Calculated properties

r²SCAN+rVV10 predicts that GaN(10-10) passivated by one OH on each outermost Ga and one H on each outermost N, with 1.0 HF per nm² adsorbed (0.99 nm^2 surface supercell) (remark: a rebuilt layer, which a real surface needn't reach) has a mean net atomic charge (Bader) before modification, surface Ga that gains 1 added F neighbours of 1.75 e, a mean Bader charge of surface Ga bonded to 1 added F, after modification of 1.84 e, a d_bb(Ga–N), mean over intact back bonds, before modification, surface Ga bonded to 1 added F of 1.943 Å and a ⟨d(Ga–N)⟩ of the intact back bonds after modification for surface Ga bonded to 1 of the added F atoms of 1.916 Å.